Simulation summary

| crystal | symmetry | functional | remark | electron effective mass [m_e] |
|---|---|---|---|---|
| Cd₂Mg₄S₅Se | R3m, #160 | LDA+U | - | 0.20 |
| Sr₆SnGeO₂ | Fm3̄m, #225 | HSE06 | doubtful: the gap is so narrow that the bands may be inverted | 0.04 |
| ordered CdS₀.₄Te₀.₆ | I4̄m2, #119 | PBEsol | - | 0.06 |
| As₂S₂Se | R3̄m, #166 | rVV10 | - | 0.15 |
| Lu₂MoO₆ | I4̄2m, #121 | TM | - | 2.42 |
| SbGaSSe2 | R3m | r2SCAN | - | 0.21 |
| AgAuC₂N₂S₂ | Pmn2₁, #31 | HSE06 | - | 0.72 |
| Li₄Sr₃SnPbN₆ | Cm, #8 | optB88-vdW | - | 0.22 |